Computed values

crystal; space group; functional; result
Fe3Pd; Fm-3m; GGA-PBE; "charge-current spin polarization P_j (majority spin positive) 64 %; ω_p²(majority spin) − ω_p²(minority spin) 18.0 eV²"
La4Zn3As8; P-42m; r²SCAN+rVV10; "charge-current spin polarization P_j (majority spin positive) 0.0 %; root-mean-square band velocity at E_F 10.43 10⁵ m/s; smallest principal plasma frequency 1.16 eV; resistivity–MFP product 26.5 10⁻¹⁶ Ω m²; best-axis ρλ product 18.2 10⁻¹⁶ Ω m²; resistivity–mean free path product along the least favorable axis 287.4 10⁻¹⁶ Ω m²"
LiNb2Pd2; I4/mmm; r²SCAN; "charge-current spin polarization P_j (majority spin positive) 0.0 %; smallest principal plasma frequency 4.73 eV; largest principal plasma frequency 5.32 eV; resistivity–MFP product 10.6 10⁻¹⁶ Ω m²; best-axis ρλ product 9.5 10⁻¹⁶ Ω m²; resistivity–mean free path product along the least favorable axis 13.9 10⁻¹⁶ Ω m²"
Rh4Ge3Te5; R3; r²SCAN; "charge-current spin polarization P_j (majority spin positive) 0.0 %; smallest principal plasma frequency 0.96 eV; largest principal plasma frequency 0.99 eV; resistivity–MFP product 131.3 10⁻¹⁶ Ω m²; best-axis ρλ product 130.0 10⁻¹⁶ Ω m²; resistivity–mean free path product along the least favorable axis 131.9 10⁻¹⁶ Ω m²"
BaPtP; P-6m2; r²SCAN; "charge-current spin polarization P_j (majority spin positive) 0.0 %; smallest principal plasma frequency 1.20 eV; largest principal plasma frequency 5.66 eV; resistivity–MFP product 16.9 10⁻¹⁶ Ω m²; best-axis ρλ product 11.9 10⁻¹⁶ Ω m²; resistivity–mean free path product along the least favorable axis 107.8 10⁻¹⁶ Ω m²"
Y3Ru2Si3; Cmcm; r²SCAN; "charge-current spin polarization P_j (majority spin positive) 0.0 %; smallest principal plasma frequency 1.79 eV; largest principal plasma frequency 2.89 eV; resistivity–MFP product 32.5 10⁻¹⁶ Ω m²; best-axis ρλ product 21.2 10⁻¹⁶ Ω m²; resistivity–mean free path product along the least favorable axis 46.3 10⁻¹⁶ Ω m²"
LiCo2Ge; Fm-3m; r²SCAN; "charge-current spin polarization P_j (majority spin positive) 0.0 %; smallest principal plasma frequency 5.37 eV; largest principal plasma frequency 5.37 eV; resistivity–MFP product 9.6 10⁻¹⁶ Ω m²; best-axis ρλ product 9.6 10⁻¹⁶ Ω m²; resistivity–mean free path product along the least favorable axis 9.6 10⁻¹⁶ Ω m²"
K2MoAs2; R-3; r²SCAN; charge-current spin polarization P_j (majority spin positive) 0.0 %
GaTi4N3; P63/mmc; r²SCAN; "charge-current spin polarization P_j (majority spin positive) 0.0 %; smallest principal plasma frequency 1.73 eV; largest principal plasma frequency 1.82 eV; resistivity–MFP product 49.5 10⁻¹⁶ Ω m²; best-axis ρλ product 47.0 10⁻¹⁶ Ω m²; resistivity–mean free path product along the least favorable axis 50.8 10⁻¹⁶ Ω m²"
CuZr2Te4; Fd-3m; r²SCAN; "charge-current spin polarization P_j (majority spin positive) 0.0 %; smallest principal plasma frequency 2.70 eV; largest principal plasma frequency 2.70 eV; resistivity–MFP product 27.1 10⁻¹⁶ Ω m²; best-axis ρλ product 27.1 10⁻¹⁶ Ω m²; resistivity–mean free path product along the least favorable axis 27.1 10⁻¹⁶ Ω m²"
BaGe3; P63/mmc; r²SCAN+rVV10; "charge-current spin polarization P_j (majority spin positive) 0.0 %; root-mean-square band velocity at E_F 10.71 10⁵ m/s; smallest principal plasma frequency 2.58 eV; resistivity–MFP product 17.8 10⁻¹⁶ Ω m²; best-axis ρλ product 8.0 10⁻¹⁶ Ω m²; resistivity–mean free path product along the least favorable axis 45.3 10⁻¹⁶ Ω m²"
BaMo2As2; Cm; r²SCAN+rVV10; "charge-current spin polarization P_j (majority spin positive) 0.0 %; root-mean-square band velocity at E_F 1.98 10⁵ m/s; smallest principal plasma frequency 0.85 eV; resistivity–MFP product 57.9 10⁻¹⁶ Ω m²; best-axis ρλ product 33.6 10⁻¹⁶ Ω m²; resistivity–mean free path product along the least favorable axis 115.2 10⁻¹⁶ Ω m²"
α-TiCu4; -; r²SCAN; "charge-current spin polarization P_j (majority spin positive) 0.0 %; smallest principal plasma frequency 2.82 eV; largest principal plasma frequency 3.99 eV; resistivity–MFP product 18.9 10⁻¹⁶ Ω m²; best-axis ρλ product 12.1 10⁻¹⁶ Ω m²; resistivity–mean free path product along the least favorable axis 26.1 10⁻¹⁶ Ω m²"
Ag2GaAl2; I4/mmm; r²SCAN+rVV10; "charge-current spin polarization P_j (majority spin positive) 0.0 %; root-mean-square band velocity at E_F 12.46 10⁵ m/s; smallest principal plasma frequency 7.40 eV; resistivity–MFP product 8.0 10⁻¹⁶ Ω m²; best-axis ρλ product 7.0 10⁻¹⁶ Ω m²; resistivity–mean free path product along the least favorable axis 11.2 10⁻¹⁶ Ω m²"
ZrCl; R-3m; r²SCAN; "charge-current spin polarization P_j (majority spin positive) 0.0 %; smallest principal plasma frequency 0.20 eV; largest principal plasma frequency 1.40 eV; resistivity–MFP product 85.8 10⁻¹⁶ Ω m²; best-axis ρλ product 58.5 10⁻¹⁶ Ω m²; root-mean-square band velocity at E_F 2.01 10⁵ m/s"
PdPtTe3; R-3m; r²SCAN; "charge-current spin polarization P_j (majority spin positive) 0.0 %; smallest principal plasma frequency 2.79 eV; largest principal plasma frequency 4.62 eV; resistivity–MFP product 22.0 10⁻¹⁶ Ω m²; best-axis ρλ product 17.6 10⁻¹⁶ Ω m²; resistivity–mean free path product along the least favorable axis 45.2 10⁻¹⁶ Ω m²"
ScMoC2; Pmmn; r²SCAN; "charge-current spin polarization P_j (majority spin positive) 0.0 %; smallest principal plasma frequency 1.53 eV; largest principal plasma frequency 2.14 eV; resistivity–MFP product 25.9 10⁻¹⁶ Ω m²; best-axis ρλ product 20.9 10⁻¹⁶ Ω m²; resistivity–mean free path product along the least favorable axis 38.2 10⁻¹⁶ Ω m²"
LaAuBi2; P4/nmm; r²SCAN+rVV10; "charge-current spin polarization P_j (majority spin positive) 0.0 %; root-mean-square band velocity at E_F 7.63 10⁵ m/s; smallest principal plasma frequency 2.72 eV; resistivity–MFP product 22.5 10⁻¹⁶ Ω m²; best-axis ρλ product 18.6 10⁻¹⁶ Ω m²; resistivity–mean free path product along the least favorable axis 38.5 10⁻¹⁶ Ω m²"
KAu2Cd3Sb; P4/nmm; r²SCAN+rVV10; "charge-current spin polarization P_j (majority spin positive) 0.0 %; plasma frequency spread Δω_p (max − min) 3.73 eV"
FeRh4Ir; P4/mmm; r²SCAN; "charge-current spin polarization P_j (majority spin positive) 0.0 %; smallest principal plasma frequency 3.27 eV; largest principal plasma frequency 6.13 eV; resistivity–MFP product 7.4 10⁻¹⁶ Ω m²; best-axis ρλ product 5.8 10⁻¹⁶ Ω m²; resistivity–mean free path product along the least favorable axis 15.9 10⁻¹⁶ Ω m²"
In5N3; P3m1; r²SCAN+rVV10; "charge-current spin polarization P_j (majority spin positive) 0.0 %; root-mean-square band velocity at E_F 7.55 10⁵ m/s; smallest principal plasma frequency 1.22 eV; resistivity–MFP product 31.6 10⁻¹⁶ Ω m²; best-axis ρλ product 21.7 10⁻¹⁶ Ω m²; resistivity–mean free path product along the least favorable axis 337.1 10⁻¹⁶ Ω m²"
Sr4InGe3; Imm2; r²SCAN; charge-current spin polarization P_j (majority spin positive) 0.0 %
SrNiPdAs2; I4/mmm; r²SCAN+rVV10; "charge-current spin polarization P_j (majority spin positive) 0.0 %; root-mean-square band velocity at E_F 4.68 10⁵ m/s; smallest principal plasma frequency 1.97 eV; resistivity–MFP product 19.5 10⁻¹⁶ Ω m²; best-axis ρλ product 14.5 10⁻¹⁶ Ω m²; resistivity–mean free path product along the least favorable axis 60.8 10⁻¹⁶ Ω m²"
La4Pt3; I-43d; r²SCAN; "charge-current spin polarization P_j (majority spin positive) 0.0 %; smallest principal plasma frequency 1.99 eV; largest principal plasma frequency 1.99 eV; resistivity–MFP product 27.1 10⁻¹⁶ Ω m²; best-axis ρλ product 27.1 10⁻¹⁶ Ω m²; resistivity–mean free path product along the least favorable axis 27.1 10⁻¹⁶ Ω m²"
CaAuZn; Pnma; r²SCAN+rVV10; "charge-current spin polarization P_j (majority spin positive) 0.0 %; root-mean-square band velocity at E_F 6.16 10⁵ m/s; smallest principal plasma frequency 4.28 eV; resistivity–MFP product 13.1 10⁻¹⁶ Ω m²; best-axis ρλ product 10.2 10⁻¹⁶ Ω m²; resistivity–mean free path product along the least favorable axis 18.1 10⁻¹⁶ Ω m²"
Zr3Mo2Al3B; P63/mcm; r²SCAN; charge-current spin polarization P_j (majority spin positive) 0.0 %
AuGe2SbTe4; Cmmm; r²SCAN+rVV10; charge-current spin polarization P_j (majority spin positive) 0.0 %
Sc5Pt2; Ibam; r²SCAN; "charge-current spin polarization P_j (majority spin positive) 0.0 %; smallest principal plasma frequency 1.64 eV; largest principal plasma frequency 2.34 eV; resistivity–MFP product 24.7 10⁻¹⁶ Ω m²; best-axis ρλ product 17.5 10⁻¹⁶ Ω m²; resistivity–mean free path product along the least favorable axis 32.2 10⁻¹⁶ Ω m²"
NaMo6Se8; R-3; r²SCAN; "charge-current spin polarization P_j (majority spin positive) 0.0 %; smallest principal plasma frequency 1.08 eV; largest principal plasma frequency 1.46 eV; resistivity–MFP product 48.5 10⁻¹⁶ Ω m²; best-axis ρλ product 41.6 10⁻¹⁶ Ω m²; resistivity–mean free path product along the least favorable axis 72.5 10⁻¹⁶ Ω m²"
FeIr3; I4/mmm; r²SCAN; "charge-current spin polarization P_j (majority spin positive) 19 %; smallest principal plasma frequency 4.50 eV; largest principal plasma frequency 5.75 eV; resistivity–MFP product 9.4 10⁻¹⁶ Ω m²; best-axis ρλ product 8.7 10⁻¹⁶ Ω m²; resistivity–mean free path product along the least favorable axis 11.2 10⁻¹⁶ Ω m²"
KCu2S2; I4/mmm; r²SCAN; charge-current spin polarization P_j (majority spin positive) 0.0 %
Lu2IrSiTe; P63/mmc; r²SCAN; "charge-current spin polarization P_j (majority spin positive) 0.0 %; smallest principal plasma frequency 1.03 eV; largest principal plasma frequency 4.03 eV; resistivity–MFP product 20.6 10⁻¹⁶ Ω m²; best-axis ρλ product 14.2 10⁻¹⁶ Ω m²; resistivity–mean free path product along the least favorable axis 181.5 10⁻¹⁶ Ω m²"